DFT results

We ran HISS on a Si vacancy near the interface of SiO2 on the (1-100) face of 4H-SiC (on the 4H-SiC side, 3.8 Å from interface 2, site with 4 C nearest neighbors) (remark: one site in one model; the same calculation in HSE06 missed its lab check) and found that its Et − Ev (-2/-3), 4H-SiC is 3.28 eV.